Relaxed structures from a DFT study of these cases:
- an N vacancy with added F near the interface of Si3N4 on the polar faces of GaN
- an N vacancy near the interface of Si3N4 on the polar faces of GaN

They can include metastable forms and reference structures, such as a clean host or a free molecule. Learned potentials proposed many of the starting structures, and made any amorphous part.

A periodic cell (FGa75H21N145Si50, charge +2), relaxed in r2SCAN:
292
Lattice="11.4786 0 0 -0.4415 11.4701 0 -0.2932 -0.2245 23.9293" pbc="T T T"
H 7.218 10.324 0.029
N 10.156 1.229 0.451
N 0.032 6.628 0.543
N 9.183 4.401 0.692
N 6.986 1.97 0.802
N 3.835 2.711 0.847
N 0.758 3.564 0.843
N 6.122 4.979 0.76
N 2.161 8.862 0.834
N 10.533 9.639 0.786
N 4.297 11.093 0.79
N 1.68 0.436 0.856
N 3.052 5.778 0.867
N 8.297 7.356 0.925
N 5.257 8.081 0.893
N 7.409 10.409 1.017
Ga 8.731 2.501 1.25
Ga 10.128 7.841 1.338
Ga 9.224 10.974 1.315
Ga 0.396 1.682 1.366
Ga 5.686 3.176 1.411
Ga 10.948 4.877 1.419
Ga 4.747 6.265 1.408
Ga 1.781 7.035 1.361
Ga 0.834 10.186 1.388
Ga 6.521 0.281 1.452
Ga 3.367 0.902 1.464
Ga 2.578 4.088 1.464
Ga 7.838 5.561 1.45
Ga 3.911 9.339 1.495
Ga 6.991 8.618 1.553
N 0.347 1.756 3.348
N 8.785 2.518 3.274
N 10.961 4.845 3.343
N 1.687 7.104 3.35
N 10.097 7.858 3.306
N 9.209 10.951 3.3
N 6.521 0.212 3.407
N 3.465 0.961 3.418
N 5.645 3.274 3.374
N 2.563 4.016 3.413
N 7.864 5.56 3.376
N 4.807 6.33 3.384
N 3.901 9.376 3.416
N 0.806 10.136 3.369
N 6.991 8.625 3.461
Ga 1.672 0.465 3.982
Ga 10.079 1.253 3.981
Ga 7.002 2.01 3.955
Ga 3.893 2.75 4.024
Ga 0.796 3.528 3.993
Ga 9.201 4.283 3.972
Ga 6.093 5.045 4.014
Ga 3.018 5.824 3.974
Ga -0.057 6.619 4.003
Ga 8.34 7.346 4
Ga 2.115 8.874 4.015
Ga 10.518 9.658 3.961
Ga 7.441 10.439 3.994
Ga 5.22 8.095 4.053
Ga 4.335 11.168 4.052
N 6.994 2.008 5.938
N 9.204 4.3 5.933
N 3.012 5.834 5.949
N 8.327 7.363 5.948
N 10.511 9.669 5.932
N 1.676 0.485 5.975
N 10.078 1.252 5.959
N 3.893 2.768 5.984
N 0.802 3.542 5.964
N 6.102 5.054 5.964
N -0.07 6.61 5.958
N 5.213 8.117 5.995
N 2.121 8.898 5.972
N 7.433 10.435 5.954
N 4.332 11.179 6.004
Ga 6.545 0.231 6.592
Ga 3.447 0.99 6.603
Ga 0.363 1.765 6.594
Ga 8.746 2.524 6.57
Ga 5.664 3.269 6.586
Ga 2.577 4.058 6.586
Ga 10.964 4.826 6.569
Ga 7.869 5.577 6.551
Ga 4.773 6.323 6.596
Ga 1.705 7.112 6.59
Ga 10.085 7.892 6.572
Ga 6.991 8.643 6.561
Ga 3.884 9.392 6.609
Ga 0.795 10.167 6.589
Ga 9.192 10.935 6.572
N 8.739 2.537 8.544
N 10.976 4.847 8.537
N 7.866 5.591 8.496
N 10.086 7.92 8.527
N 6.983 8.651 8.513
N 9.178 10.947 8.542
N 6.527 0.225 8.575
N 3.452 0.998 8.578
N 0.365 1.785 8.618
N 5.656 3.265 8.551
N 2.584 4.069 8.565
N 4.778 6.317 8.552
N 1.712 7.132 8.55
N 3.878 9.387 8.562
N 0.79 10.178 8.582
Ga 10.041 1.252 9.136
Ga 9.194 4.345 9.119
Ga -0.061 6.654 9.135
Ga 8.315 7.375 9.108
Ga 5.224 8.108 9.139
Ga 1.708 0.478 9.171
Ga 6.976 2.011 9.178
Ga 3.891 2.787 9.212
Ga 0.832 3.607 9.168
Ga 6.118 5.048 9.152
Ga 3.013 5.855 9.218
Ga 2.124 8.904 9.218
Ga 10.492 9.694 9.198
Ga 7.416 10.414 9.164
Ga 4.307 11.156 9.191
N 9.21 4.381 11.05
N 8.33 7.395 11.029
N 10.052 1.27 11.148
N 6.14 5.002 11.108
N -0.051 6.7 11.068
N 5.237 8.07 11.071
N 1.686 0.513 11.208
N 6.996 1.988 11.181
N 3.885 2.789 11.182
N 0.838 3.619 11.238
N 2.993 5.88 11.186
N 2.094 8.948 11.217
N 10.448 9.76 11.205
N 7.399 10.421 11.151
N 4.264 11.105 11.156
Ga 0.353 1.817 11.42
Ga 6.469 0.191 11.658
Ga 8.77 2.623 11.693
Ga 10.954 4.947 11.662
Ga 7.863 5.647 11.724
Ga 4.81 6.284 11.743
Ga 10.062 7.921 11.723
Ga 6.986 8.597 11.703
Ga 5.66 3.25 11.77
Ga 1.667 7.156 11.847
Ga 3.915 9.254 11.83
Ga 0.747 10.206 11.78
Ga 9.088 11.007 11.839
Ga 3.474 0.998 11.855
Ga 2.63 4.118 11.942
H 3.612 1.041 13.433
N 9.059 2.962 13.534
H 0.439 10.373 13.526
N 6.089 -0.008 13.597
N 10.871 5.264 13.603
N 8.149 5.79 13.628
N 5.161 6.035 13.614
N 10.012 7.877 13.629
N 7.013 8.303 13.596
N 4.105 8.513 13.686
H 4.944 10.721 13.657
N 2.978 4.327 13.813
N 1.378 7.408 13.787
N 9.055 -0.02 13.91
N 5.596 3.103 13.901
H 0.062 4.587 14.004
H 6.569 3.381 14.083
Si 9.223 4.599 14.086
Si 8.424 7.44 14.156
Si 5.523 7.604 14.193
Si -0.209 6.919 14.307
Si 4.598 4.65 14.379
H 9.355 10.931 14.448
H 0.526 2.563 14.499
F 2.294 9.911 14.509
Si 2.701 8.128 14.583
Si 5.642 1.399 14.695
Si 8.91 1.717 14.678
Si 7.031 11.148 14.671
N 0.589 3.362 15.117
N 7.321 1.363 15.212
Si 0.836 10.529 15.161
Si 2.206 3.898 15.271
N 1.535 0.722 15.441
N 9.247 4.297 15.741
N 10.638 10.586 15.679
N 3.386 2.701 15.822
N 4.699 0.456 15.913
N 10.151 1.798 15.884
N 5.737 7.624 15.918
N 8.497 7.849 15.865
N 6.618 10.16 15.946
N -0.378 6.781 16.035
N 4.71 4.811 16.104
Si 10.656 3.426 16.169
Si -0.087 0.739 16.296
Si 3.026 1.14 16.255
N 2.896 7.877 16.254
H 9.074 5.062 16.381
N 1.959 5.229 16.397
Si 7.068 8.56 16.461
N 1.26 9.874 16.792
Si 9.807 7.548 16.928
Si 5.288 10.839 16.95
Si 4.537 3.321 16.992
Si 4.468 7.878 16.982
H 6.49 2.113 17.142
Si 3.455 5.384 17.224
Si 0.51 5.726 17.167
Si -0.354 10.121 17.294
N 4.243 9.556 17.509
N -0.373 4.172 17.609
Si 2.515 9.1 17.587
N 5.7 2.356 17.737
H 6.832 5.997 17.843
N 2.569 1.317 17.889
N -0.105 0.252 17.996
N 10.293 8.874 17.962
N 9.411 6.382 18.101
N 6.848 0.104 18.185
N 3.477 3.966 18.188
N 4.138 6.64 18.154
N 7.082 8.747 18.167
H 2.055 0.568 18.33
N 0.619 6.718 18.595
H 8.719 2.103 18.774
Si 7.937 5.942 18.812
Si 2.682 2.684 18.933
Si 7.373 10.343 18.902
N 9.684 2.165 19.083
Si 10.08 3.849 19.053
Si 5.88 1.251 19.182
N 2.114 8.823 19.322
Si 10.387 0.645 19.425
N 8.373 4.377 19.352
Si 10.582 6.475 19.391
N 8.989 10.648 19.5
Si 6.518 8.095 19.746
Si 10.111 9.263 19.663
Si 4.307 6.232 19.872
N 4.978 -0.126 19.96
N 1.339 2.99 19.983
Si 1.621 7.236 19.951
N 3.886 2.225 20.052
N 10.955 4.935 20.073
N 5.447 4.852 20.181
N 2.583 5.828 20.28
N 7.51 6.823 20.255
N 9.906 7.735 20.328
N 4.911 7.893 20.304
N 6.653 9.727 20.335
N 6.428 2.427 20.392
N 2.146 0.294 20.498
Si 7.132 3.995 20.459
Si 1.149 4.621 20.626
N -0.02 9.86 20.599
Si 1.725 10.035 20.584
Si 3.781 0.689 20.801
Si 4.914 3.317 20.763
Si 4.787 9.697 20.828
N 10.997 0.906 21.14
Si 1.137 1.565 21.07
H -0.377 10.668 21.126
Si 8.704 7.338 21.485
H 0.176 8.204 21.519
N 0.716 7.34 21.558
N 3.137 9.852 21.685
Si 7.268 10.067 21.937
N 8.37 0.259 22.153
N 7.365 4.28 22.188
N 0.785 4.805 22.329
N 8.213 8.716 22.328
N 4.505 3.607 22.406
N 9.558 5.996 22.363
N 5.532 10.122 22.422
H 7.565 0.806 22.481
N 4.074 0.919 22.472
Si 9.805 1.239 22.51
N 10.122 3.012 22.522
N 1.674 2.272 22.55
H 5.479 6.099 22.552
Si -0.152 6.215 22.654
Si 8.972 4.375 22.846
Si 5.777 4.705 22.939
Si 4.051 10.81 22.972
Si 3.423 2.383 23.058
Si 0.38 3.331 23.05
H 1.927 8.641 23.741
H 10.173 9.402 23.694
H 7.947 7.295 23.843
H 5 7.915 23.802

A periodic cell (FGa75H21N145Si50), relaxed in r2SCAN:
292
Lattice="11.4786 0 0 -0.4415 11.4701 0 -0.2932 -0.2245 23.9293" pbc="T T T"
H 7.189 10.331 0.022
N 10.162 1.223 0.436
N 0.036 6.619 0.548
N 9.191 4.399 0.677
N 6.131 4.979 0.749
N 1.685 0.431 0.848
N 6.99 1.968 0.798
N 3.841 2.712 0.839
N 0.763 3.555 0.838
N 2.164 8.858 0.831
N 10.535 9.632 0.778
N 4.313 11.09 0.792
N 3.054 5.778 0.861
N 8.3 7.356 0.914
N 5.258 8.078 0.887
N 7.409 10.407 1.006
Ga 8.739 2.498 1.235
Ga 10.13 7.837 1.338
Ga 9.225 10.972 1.301
Ga 0.396 1.674 1.359
Ga 5.691 3.177 1.404
Ga 10.953 4.871 1.414
Ga 7.845 5.56 1.442
Ga 4.751 6.261 1.403
Ga 1.782 7.031 1.365
Ga 0.835 10.181 1.381
Ga 6.528 0.281 1.458
Ga 3.373 0.9 1.452
Ga 2.582 4.086 1.456
Ga 6.993 8.616 1.546
Ga 3.913 9.338 1.492
N 0.339 1.757 3.334
N 8.779 2.523 3.26
N 10.953 4.848 3.335
N 1.679 7.104 3.349
N 10.089 7.858 3.304
N 9.201 10.95 3.286
N 6.517 0.214 3.407
N 3.46 0.964 3.404
N 5.639 3.279 3.365
N 2.556 4.02 3.402
N 7.858 5.564 3.368
N 4.799 6.332 3.379
N 3.893 9.377 3.411
N 0.797 10.134 3.358
N 6.983 8.625 3.454
Ga 1.664 0.466 3.975
Ga 10.069 1.253 3.974
Ga 6.996 2.017 3.953
Ga 3.885 2.754 4.02
Ga 0.788 3.529 3.987
Ga 9.194 4.286 3.972
Ga 6.086 5.049 4.015
Ga 3.009 5.825 3.982
Ga -0.066 6.619 4.01
Ga 8.332 7.349 4.006
Ga 2.105 8.876 4.017
Ga 10.51 9.661 3.962
Ga 7.436 10.439 3.996
Ga 5.211 8.098 4.056
Ga 4.326 11.171 4.051
N 1.656 0.489 5.948
N 10.055 1.255 5.936
N 6.975 2.019 5.926
N 0.782 3.551 5.943
N 9.187 4.309 5.927
N 10.492 9.674 5.924
N 7.417 10.437 5.948
N 3.873 2.78 5.971
N 6.084 5.065 5.962
N 2.993 5.841 5.953
N -0.089 6.616 5.96
N 8.309 7.37 5.951
N 5.194 8.123 5.995
N 2.102 8.905 5.966
N 4.312 11.183 5.995
Ga 6.528 0.239 6.586
Ga 3.419 1 6.598
Ga 0.341 1.772 6.588
Ga 8.73 2.528 6.573
Ga 5.643 3.277 6.589
Ga 2.548 4.061 6.596
Ga 10.95 4.826 6.585
Ga 7.853 5.582 6.563
Ga 4.754 6.33 6.609
Ga 1.685 7.123 6.604
Ga 10.069 7.902 6.588
Ga 6.97 8.65 6.575
Ga 3.86 9.399 6.617
Ga 0.774 10.18 6.597
Ga 9.176 10.944 6.583
N 6.503 0.237 8.549
N 3.411 1.017 8.548
N 8.713 2.548 8.526
N 5.628 3.281 8.544
N 10.955 4.847 8.541
N 7.838 5.603 8.503
N 10.06 7.933 8.537
N 6.948 8.66 8.525
N 9.152 10.957 8.538
N 0.329 1.795 8.551
N 2.542 4.075 8.561
N 4.748 6.331 8.565
N 1.683 7.153 8.559
N 3.842 9.398 8.566
N 0.76 10.195 8.565
Ga 9.17 4.345 9.126
Ga -0.089 6.654 9.146
Ga 8.289 7.389 9.124
Ga 1.65 0.511 9.198
Ga 10.037 1.272 9.159
Ga 6.953 2.018 9.179
Ga 3.857 2.796 9.208
Ga 0.793 3.568 9.222
Ga 6.09 5.056 9.168
Ga 2.971 5.855 9.222
Ga 5.186 8.126 9.16
Ga 2.074 8.938 9.248
Ga 10.475 9.72 9.228
Ga 7.388 10.436 9.175
Ga 4.274 11.19 9.164
N 8.294 7.409 11.044
N 1.633 0.549 11.128
N 10.004 1.289 11.099
N 9.172 4.389 11.054
N 6.1 5.024 11.126
N -0.081 6.706 11.077
N 5.179 8.1 11.113
N 7.35 10.43 11.145
N 4.223 11.152 11.102
N 6.953 1.999 11.15
N 3.85 2.805 11.166
N 0.791 3.601 11.221
N 2.951 5.883 11.184
N 10.425 9.783 11.218
N 2.042 8.985 11.252
Ga 6.415 0.202 11.72
Ga 8.732 2.61 11.686
Ga 10.936 4.931 11.655
Ga 7.839 5.652 11.733
Ga 4.757 6.291 11.736
Ga 10.045 7.949 11.72
Ga 6.952 8.622 11.718
Ga 3.393 1.006 11.815
Ga 0.291 1.793 11.782
Ga 5.624 3.242 11.773
Ga 1.64 7.178 11.841
Ga 3.868 9.355 11.762
Ga 9.047 11.046 11.815
Ga 2.567 4.102 11.933
Ga 0.695 10.319 11.944
H 0.15 1.544 13.32
H 3.496 1.003 13.393
N 8.942 2.954 13.542
N 6.066 -0.001 13.559
N 10.828 5.23 13.599
N 8.105 5.781 13.647
N 4.998 6.093 13.633
N 10.008 7.846 13.625
N 6.987 8.274 13.608
N 2.949 4.265 13.81
N 1.388 7.33 13.8
N 4.064 8.653 13.845
N 9.004 -0.03 13.895
N 5.568 3.102 13.864
H 0.019 4.557 14.016
H 6.547 3.347 14.064
Si 9.172 4.57 14.094
Si 8.42 7.425 14.161
Si 5.528 7.58 14.242
H 4.288 9.584 14.234
Si -0.22 6.87 14.295
H 0.463 2.639 14.428
Si 4.559 4.615 14.366
Si 0.587 10.837 14.429
H 9.28 10.905 14.427
Si 5.617 1.311 14.643
Si 6.947 11.144 14.608
Si 8.847 1.695 14.69
Si 2.553 8.144 14.721
F 1.994 9.786 14.707
N 0.569 3.373 15.131
N 7.277 1.346 15.283
Si 2.204 3.826 15.282
N 1.513 0.742 15.351
N 10.789 10.508 15.577
N 10.134 1.77 15.848
N 3.375 2.608 15.827
N 9.24 4.285 15.753
N 4.677 0.372 15.928
N 5.742 7.593 15.948
N 8.516 7.843 15.863
N 6.618 10.133 15.922
N -0.344 6.762 16.027
N 4.712 4.742 16.089
Si -0.083 0.7 16.226
Si 10.647 3.396 16.167
Si 2.978 1.015 16.268
H 9.101 5.066 16.383
N 1.991 5.195 16.404
N 2.863 7.918 16.358
Si 7.087 8.556 16.46
Si 9.865 7.583 16.907
Si 5.316 10.805 16.948
Si 4.521 3.237 16.974
Si 4.468 7.845 17.019
H 6.457 2.024 17.089
Si 3.488 5.33 17.227
Si 0.542 5.702 17.165
Si -0.083 10.144 17.238
N 1.555 10.247 17.271
N -0.373 4.158 17.606
N 4.367 9.488 17.612
N 5.707 2.297 17.727
H 6.868 6.003 17.837
Si 2.624 9.166 17.776
N -0.159 0.256 17.9
N 2.526 1.335 17.893
N 10.462 8.901 17.884
N 9.451 6.414 18.085
N 6.9 0.073 18.186
N 3.508 3.929 18.193
N 4.172 6.584 18.162
N 7.152 8.722 18.168
H 2.138 0.523 18.353
H 8.777 2.091 18.637
N 0.676 6.684 18.611
Si 7.984 5.953 18.793
Si 2.675 2.673 18.931
Si 7.427 10.316 18.894
Si 10.101 3.836 19.05
N 9.685 2.154 19.093
Si 5.941 1.218 19.16
N 8.395 4.38 19.332
Si 10.412 0.629 19.353
Si 10.623 6.47 19.373
N 2.244 8.727 19.468
N 9.041 10.615 19.477
Si 10.2 9.26 19.582
Si 6.554 8.081 19.739
Si 4.336 6.207 19.877
N 5.01 -0.127 19.967
N 1.327 2.973 19.983
Si 1.668 7.184 19.998
N 3.853 2.234 20.09
N 10.966 4.927 20.076
N 5.477 4.837 20.184
N 7.554 6.815 20.25
N 2.618 5.774 20.317
N 9.951 7.748 20.291
N 4.958 7.865 20.318
N 6.687 9.712 20.33
N 6.44 2.417 20.373
Si 7.147 3.99 20.432
N 2.184 0.265 20.531
Si 1.16 4.594 20.631
N 0.032 9.843 20.577
Si 1.773 10.002 20.615
Si 3.811 0.692 20.806
Si 4.928 3.301 20.75
Si 4.824 9.684 20.836
N 11.017 0.891 21.113
Si 1.158 1.541 21.062
H -0.342 10.655 21.083
Si 8.753 7.348 21.457
H 0.204 8.184 21.52
N 0.736 7.315 21.587
N 3.187 9.842 21.727
Si 7.31 10.056 21.926
N 8.397 0.251 22.13
N 7.385 4.267 22.171
N 0.794 4.789 22.335
N 8.257 8.709 22.325
N 4.531 3.601 22.402
N 9.579 5.995 22.353
N 5.58 10.121 22.428
H 7.588 0.795 22.451
N 4.116 0.919 22.48
Si 9.83 1.228 22.472
N 1.69 2.259 22.547
N 10.137 3.002 22.511
H 5.509 6.095 22.542
Si -0.14 6.2 22.659
Si 8.988 4.371 22.828
Si 5.8 4.698 22.923
Si 3.443 2.379 23.047
Si 0.393 3.314 23.045
Si 4.092 10.809 22.974
H 1.933 8.633 23.738
H 10.168 9.387 23.686
H 7.957 7.299 23.832
H 4.999 7.913 23.796

A periodic cell (FGa75H21N145Si50, charge +1, net moment 1 μB), relaxed in r2SCAN:
292
Lattice="11.4786 0 0 -0.4415 11.4701 0 -0.2932 -0.2245 23.9293" pbc="T T T"
H 7.209 10.315 0.025
N 10.156 1.226 0.445
N 0.031 6.625 0.544
N 9.182 4.399 0.69
N 1.68 0.431 0.84
N 6.985 1.966 0.793
N 3.834 2.709 0.846
N 0.758 3.561 0.84
N 6.124 4.977 0.765
N 2.161 8.857 0.83
N 10.532 9.634 0.78
N 4.298 11.089 0.789
N 3.052 5.775 0.857
N 8.296 7.353 0.924
N 5.256 8.077 0.891
N 7.407 10.405 1.011
Ga 8.728 2.498 1.252
Ga 10.127 7.838 1.343
Ga 9.223 10.969 1.312
Ga 0.397 1.676 1.363
Ga 5.686 3.17 1.414
Ga 10.947 4.872 1.421
Ga 4.745 6.261 1.414
Ga 1.781 7.029 1.365
Ga 0.834 10.182 1.384
Ga 6.522 0.278 1.455
Ga 3.364 0.898 1.462
Ga 2.579 4.087 1.465
Ga 7.839 5.558 1.457
Ga 3.91 9.335 1.495
Ga 6.989 8.613 1.555
N 0.346 1.75 3.336
N 8.782 2.514 3.267
N 10.958 4.84 3.338
N 1.685 7.096 3.348
N 10.095 7.851 3.305
N 9.206 10.944 3.291
N 6.52 0.207 3.403
N 3.463 0.956 3.409
N 5.644 3.267 3.372
N 2.562 4.011 3.406
N 7.863 5.554 3.377
N 4.804 6.323 3.384
N 3.899 9.37 3.412
N 0.804 10.13 3.358
N 6.989 8.619 3.459
Ga 1.67 0.458 3.982
Ga 10.077 1.246 3.978
Ga 7.001 2.005 3.962
Ga 3.89 2.744 4.028
Ga 0.794 3.521 3.992
Ga 9.2 4.277 3.978
Ga 6.09 5.038 4.02
Ga 3.014 5.815 3.984
Ga -0.059 6.61 4.009
Ga 8.338 7.341 4.006
Ga 2.111 8.868 4.016
Ga 10.517 9.653 3.963
Ga 7.441 10.434 3.998
Ga 5.217 8.089 4.056
Ga 4.332 11.163 4.053
N 10.073 1.244 5.941
N 6.99 2.002 5.935
N 0.798 3.535 5.948
N 9.202 4.292 5.931
N 8.324 7.356 5.947
N 10.508 9.661 5.924
N 1.674 0.476 5.956
N 3.887 2.761 5.98
N 6.099 5.047 5.964
N 3.007 5.823 5.951
N -0.075 6.599 5.956
N 5.209 8.108 5.993
N 2.117 8.889 5.966
N 7.43 10.428 5.951
N 4.328 11.171 5.998
Ga 6.54 0.223 6.595
Ga 3.437 0.982 6.61
Ga 0.36 1.757 6.594
Ga 8.747 2.513 6.577
Ga 5.657 3.26 6.591
Ga 2.564 4.044 6.6
Ga 10.967 4.809 6.584
Ga 7.868 5.567 6.557
Ga 4.768 6.314 6.602
Ga 1.699 7.103 6.595
Ga 10.085 7.885 6.577
Ga 6.987 8.636 6.566
Ga 3.879 9.385 6.61
Ga 0.792 10.166 6.595
Ga 9.192 10.933 6.578
N 8.738 2.526 8.537
N 10.979 4.824 8.541
N 7.861 5.583 8.497
N 1.705 7.121 8.546
N 10.085 7.909 8.524
N 6.978 8.642 8.513
N 9.178 10.944 8.536
N 6.521 0.216 8.57
N 3.441 0.989 8.569
N 0.36 1.773 8.562
N 5.65 3.257 8.55
N 2.566 4.051 8.567
N 4.77 6.307 8.553
N 3.873 9.377 8.556
N 0.789 10.176 8.566
Ga 9.194 4.331 9.121
Ga -0.067 6.632 9.136
Ga 8.314 7.369 9.111
Ga 5.216 8.1 9.142
Ga 1.679 0.49 9.206
Ga 10.07 1.255 9.163
Ga 6.978 2.002 9.176
Ga 3.879 2.775 9.213
Ga 0.818 3.549 9.23
Ga 6.113 5.039 9.154
Ga 2.999 5.834 9.218
Ga 2.111 8.901 9.217
Ga 10.498 9.692 9.197
Ga 7.419 10.412 9.159
Ga 4.293 11.152 9.188
N 8.325 7.388 11.031
N 10.05 1.273 11.111
N 9.2 4.374 11.05
N 6.133 4.996 11.109
N -0.064 6.683 11.068
N 5.231 8.06 11.075
N 7.392 10.413 11.144
N 1.679 0.519 11.161
N 6.985 1.981 11.176
N 3.878 2.782 11.18
N 0.82 3.578 11.233
N 2.986 5.861 11.182
N 2.09 8.926 11.197
N 10.447 9.751 11.193
N 4.261 11.094 11.151
Ga 6.462 0.184 11.647
Ga 8.779 2.6 11.678
Ga 10.963 4.913 11.651
Ga 7.862 5.638 11.719
Ga 4.797 6.271 11.736
Ga 10.066 7.923 11.715
Ga 6.982 8.595 11.696
Ga 3.439 0.981 11.833
Ga 0.334 1.768 11.822
Ga 5.648 3.238 11.759
Ga 1.658 7.144 11.825
Ga 3.896 9.246 11.812
Ga 0.752 10.231 11.836
Ga 9.098 11.024 11.788
Ga 2.594 4.094 11.931
H 3.647 1.051 13.42
H 0.227 1.558 13.361
N 8.997 2.967 13.533
N 6.08 -0.021 13.593
N 10.848 5.246 13.602
N 8.13 5.792 13.63
N 5.136 6.039 13.615
N 10.007 7.865 13.626
N 7.003 8.306 13.597
H 4.933 10.71 13.643
N 4.086 8.523 13.697
N 2.965 4.313 13.817
N 1.379 7.344 13.782
N 9.036 -0.014 13.906
N 5.586 3.101 13.899
H 0.042 4.581 14.01
H 6.563 3.372 14.073
Si 9.196 4.591 14.081
Si 8.417 7.437 14.147
Si 5.511 7.607 14.186
Si -0.22 6.897 14.295
H 0.47 2.654 14.427
Si 4.585 4.643 14.374
F 2.171 9.886 14.431
H 9.352 10.935 14.401
Si 2.688 8.078 14.572
Si 5.626 1.391 14.674
Si 8.896 1.711 14.666
Si 7.021 11.146 14.665
N 7.302 1.356 15.21
N 0.58 3.369 15.154
Si 2.196 3.894 15.277
Si 0.886 10.543 15.264
N 1.565 0.727 15.491
N 9.233 4.303 15.742
N 10.675 10.586 15.67
N 3.392 2.712 15.839
N 4.696 0.452 15.921
N 10.13 1.802 15.887
N 5.735 7.622 15.915
N 8.495 7.852 15.862
N 6.614 10.159 15.948
N -0.378 6.78 16.034
N 4.714 4.819 16.106
Si 10.642 3.432 16.171
Si -0.083 0.762 16.275
Si 3.047 1.153 16.282
N 2.889 7.891 16.253
H 9.066 5.077 16.373
N 1.961 5.23 16.413
Si 7.066 8.559 16.455
Si 9.808 7.552 16.92
N 1.277 9.889 16.856
Si 5.29 10.838 16.948
Si 4.547 3.332 16.997
Si 4.467 7.879 16.974
H 6.476 2.093 17.125
Si 3.458 5.385 17.227
Si 0.507 5.726 17.167
Si -0.357 10.138 17.308
N 4.253 9.551 17.524
N 11.09 4.179 17.615
Si 2.531 9.093 17.616
N 5.706 2.355 17.738
H 6.828 6.005 17.844
N 2.587 1.325 17.915
N -0.12 0.268 17.986
N 10.291 8.882 17.959
N 9.407 6.395 18.102
N 6.856 0.104 18.185
N 3.492 3.975 18.202
N 4.133 6.648 18.154
N 7.084 8.746 18.166
H 2.062 0.578 18.346
N 0.617 6.722 18.6
H 8.738 2.106 18.699
Si 7.935 5.95 18.81
Si 2.685 2.699 18.943
Si 7.377 10.341 18.899
N 9.671 2.171 19.096
Si 10.075 3.855 19.055
Si 5.899 1.252 19.179
N 2.124 8.816 19.343
Si 10.381 0.653 19.421
N 8.368 4.386 19.351
Si 10.579 6.48 19.389
N 8.99 10.65 19.503
Si 6.517 8.099 19.745
Si 10.112 9.266 19.663
Si 4.305 6.237 19.871
N 4.981 -0.111 19.96
N 1.326 2.996 19.978
Si 1.618 7.234 19.961
N 3.863 2.246 20.085
N 10.947 4.942 20.078
N 5.447 4.859 20.185
N 2.582 5.829 20.285
N 7.51 6.828 20.256
N 9.908 7.74 20.33
N 4.912 7.897 20.307
N 6.653 9.73 20.333
N 6.423 2.434 20.392
N 2.149 0.294 20.505
Si 7.13 4.002 20.458
Si 1.141 4.623 20.627
N -0.018 9.864 20.596
Si 1.729 10.037 20.592
Si 3.783 0.7 20.804
Si 4.913 3.326 20.77
Si 4.789 9.704 20.828
N 10.997 0.91 21.136
Si 1.137 1.569 21.067
H -0.375 10.678 21.115
Si 8.704 7.342 21.485
H 0.175 8.207 21.526
N 0.715 7.343 21.567
N 3.142 9.855 21.689
Si 7.269 10.073 21.935
N 8.37 0.263 22.148
N 7.366 4.281 22.188
N 0.782 4.807 22.33
N 8.214 8.722 22.325
N 4.511 3.612 22.415
N 9.556 6 22.365
N 5.535 10.128 22.419
H 7.567 0.806 22.493
N 4.078 0.921 22.476
Si 9.805 1.241 22.51
N 1.676 2.277 22.546
N 10.123 3.014 22.519
H 5.488 6.101 22.558
Si -0.155 6.216 22.66
Si 8.972 4.376 22.848
Si 5.782 4.706 22.947
Si 4.054 10.813 22.974
Si 3.426 2.386 23.059
Si 0.38 3.332 23.05
H 1.928 8.631 23.738
H 10.169 9.393 23.688
H 7.946 7.286 23.843
H 4.998 7.907 23.801
